Within HSE06 ΔSCF on r²SCAN+rVV10 geometries, a surface C atom (bonded to 3 H, and to N of the adsorbate; 5.4 Å above the adsorbate-free surface's top heavy atom) beside reacted Sn(NMe2)4 (split into C4H12N2Sn (with no bond to the surface), C2H6N (on Si) and C3H9N (with CH3 from the slab, with no bond to the surface)) on α-cristobalite SiO₂ (101) with a trimethylsiloxy grafting density of 2.4 nm⁻² and a surface OH density of 2.4 nm⁻² (θ = 0.61 nm⁻²) (remark: its lab check passed, but had no case like this; one of several forms of this termination; other products may be lower) is found to have a core-level C 1s binding energy (from the vacuum level of the adsorbate-free surface, calibrated to one measured line) of 290.81 eV.